r2SCAN + SOC run on HfFe₃B₂ (space group P6/mmm) finished: m_orb(Hf) for M ∥ c = -0.017 μ_B, m_orb(Hf) for M ∥ a = -0.038 μ_B, m_orb(B) for M ∥ a = -0.004 μ_B